Calculated properties

| compound | system | method | remark | result |
|---|---|---|---|---|
| the reaction Cu(CF3C(O)CC(CF3)O)(cod)* → Cu(cod)* + CF3C(O)CC(CF3)O* on Al/Cu-terminated θ-CuAl2(101) | cod: 1,5-cyclooctadiene | harmonic transition-state theory on r²SCAN+rVV10//rev-vdW-DF2 | the same calculation in rev-vdW-DF2 missed its lab check on barriers; the saddle has no imaginary mode on a rigid slab | decadic logarithm of the forward rate coefficient in s⁻¹ at 200 °C 9.8; decadic logarithm of the forward rate coefficient in s⁻¹ at 300 °C 10.3; decadic logarithm of the forward rate coefficient in s⁻¹ at 400 °C 10.6; log₁₀(k_−1/s⁻¹), reverse step, per site with θ = 1 for each reacting adsorbate, T = 300 °C 1.0 |
| Rh(111) (clean surface) | surface Rh atom (bonded to 9 Rh, and to Si of the adsorbate; 0.1 Å above the adsorbate-free surface's top heavy atom; one of 3 alike) beside the adsorbed product of the step SiMe3* → SiMe2* + Me* (earlier: SiMe3(NMe2) dissociates at its bond to NMe2), adsorbed at an areal density of 1.01/nm² | r²SCAN on r²SCAN+rVV10 geometries | the product may have lower forms | ground-state QTAIM charge of Rh -0.41 e; Q_Bader of Rh (final state, incl. core-hole charge) -0.45 e |
| a-HfO2 surface, OH coverage 6.7 nm⁻² | etch step *Hf + *OH + HCl(g) → *Hf-Cl + H2O(g) (HCl turning OH into H2O), 1.19 nm² supercell | HSE06-D3(BJ)//r²SCAN+rVV10 | not checked against measurements; a barrierless path may exist; a higher saddle may lie on the way; a lower path may exist; one patch of a glass that a learned potential made; the saddle covers only a later part of the step | energy barrier from the start of the reaction path 0.02 eV; transition state energy with respect to the separated reactants -0.58 eV |
| decomposition of SiH3Cl* to SiH3* + Cl* on Ru/Si-terminated RuSi(110) in the CsCl structure type, preloaded with 14.4 Si/nm² | supercell area of 0.97 nm² | r²SCAN+rVV10//rev-vdW-DF2 | the same calculation in rev-vdW-DF2 missed its lab check on clean surfaces' barriers; it binds differently on the clean surface | change in transition-state energy from the clean surface, with both energies relative to the gas 1.66 eV |